Calculated properties

compound & space group & theory & calculated band gap [eV] \\
\hline
monoclinic Co1 Cu1 La2 O6 & P2$_{1}$/c, No. 14 & HSE06 & 1.6 \\
hexagonal Ba3 O9 Pd2 Y1 & P6$_{3}$/mmc, No. 194 & r2SCAN & 0.0 \\